First-principles data

With LDA, we obtain for AlB2-type TaB2 [P6/mmm] an electronic DOS in a window of about ±0.2 eV centered on the Fermi energy of 0.310 states/eV per atom and an average Fermi velocity of 9.195 10⁵ m/s.

With PBE, we obtain for Co2MnTi [Fm-3m] (on the lattice of Co2MnGa) an electronic DOS in a window of about ±0.2 eV centered on the Fermi energy of 0.471 states/eV per atom, an average Fermi velocity of 2.963 10⁵ m/s, an electron spin polarization in an energy window around E<sub>F</sub> of 49.01 % and a largest atomic spin magnetic moment of 2.986 Bohr magnetons.

Calculations on orthorhombic VWO<sub>4</sub> [No. 65] (+1% biaxial strain in (010), no Poisson relaxation) with PBE yield an electronic DOS in a window of about ±0.2 eV centered on the Fermi energy of 0.439 states/eV per atom, an electron spin polarization in an energy window around E<sub>F</sub> of 67.29 %, a largest atomic spin magnetic moment of 1.724 Bohr magnetons, a strain energy E<sub>s</sub> of 3.560 meV atom⁻¹ and an average of the two in-plane principal stresses (tension taken as positive) of 5.588 GPa.

Calculations on Mg3CuO4 [Pm-3m] (+1% biaxial strain in the (001) plane, other dimensions held) with PBEsol yield an electronic DOS in a window of about ±0.2 eV centered on the Fermi energy of 0.175 states/eV per atom, a strain energy E<sub>s</sub> of 1.865 meV atom⁻¹ and an average of the two in-plane principal stresses (tension taken as positive) of 3.768 GPa.

Calculations on monoclinic BiSbTe<sub>3</sub> [No. 8] with LDA (remark: doubtful) yield an electronic DOS in a window of about ±0.2 eV centered on the Fermi energy of 0.071 states/eV per atom.

With revPBE, we obtain for WReSe4 [P-6m2] (at 2 GPa) an electronic DOS in a window of about ±0.2 eV centered on the Fermi energy of 0.514 states/eV per atom.

Calculations on L10 FeNi [P4/mmm] with rSCAN yield an electronic DOS in a window of about ±0.2 eV centered on the Fermi energy of 0.600 states/eV per atom, an average Fermi velocity of 5.313 10⁵ m/s, an electron spin polarization in an energy window around E<sub>F</sub> of -56.19 % and a largest atomic spin magnetic moment of 2.904 Bohr magnetons. As measured, Fe0.5Ni0.5 (alloy, Fm-3m) has an ordered moment of 2.54 μB (single crystal, for Fe, 300 K, disordered, neutron scattering).

Calculations on HgGeO₃ [#155] with LDA (remark: doubtful) yield an electronic DOS in a window of about ±0.2 eV centered on the Fermi energy of 0.036 states/eV per atom.